First-principles data

r2SCAN meta-GGA predicts that the F-43m BP host with oxygen incorporated at 1.56% of the phosphorus lattice positions (6.7×10²⁰ cm⁻³) (periodic array of neutral dopants, at the undoped r2SCAN lattice, site symmetry 3m) (remark: not checked against measurements) has a mean nearest-neighbor distance of O of 1.913 Å, a shortest nearest-neighbor distance of O of 1.654 Å, a longest nearest-neighbor distance of O of 2.688 Å, a displacement of O from the lattice site of 0.44 Å, a magnetic moment per dopant of 1 μB and a mean nearest-neighbor distance of the replaced atom in the undoped host of 1.964 Å.